First-principles data

PBEsol on r²SCAN geometries run on amorphous Al₂O₃ film with W(110) top and bottom electrodes and 6.2 × 10¹⁴ cm⁻² of extra oxygen, O vacancy (3.8 Å into the amorphous Al2O3 from the electrode's outer plane; nearest its centre are O at 1.5 Å, Al at 1.9 Å and Al at 2.2 Å) in a stack (remark: atoms' shifts narrowly missed their lab check; one small model of the interface; the stack has a lower, rebuilt form; includes a wider rearrangement of the stack; a lower structure may be missing) finished: initial-state O 1s core-electron binding energy shift (ΔCEBE) induced by the defect on one atom lying 3.2 Å from its centre, the higher in value of 2 classes at that radius = 0.44 eV, initial-state O 1s BE with the defect minus that without it, for one atom 3.3 Å from the defect center = 1.12 eV, initial-state Al 2p BE with the defect minus that without it, for one atom 3.3 Å from the defect center = 0.98 eV, defect-induced O 1s core-level binding energy shift (initial-state approximation, single atom at 3.4 Å from the defect centre, lower-valued of 2 groups there) = 0.30 eV, initial-state O 1s core-electron binding energy shift (ΔCEBE) induced by the defect on one atom lying 3.4 Å from its centre, the higher in value of 2 classes at that radius = 0.67 eV
HSE06 run on O vacancy with added 2 H near the interface of SiO2 on relaxed Si0.5Ge0.5(001), 0.0 Å into the a-SiO₂ from interface 1 (remark: one site in one model; a metastable level; the passivant doesn't stay bonded at the defect; this method missed its lab check) finished: ε(+2/+1) − E_VBM, Si₀.₅Ge₀.₅ = 0.05 eV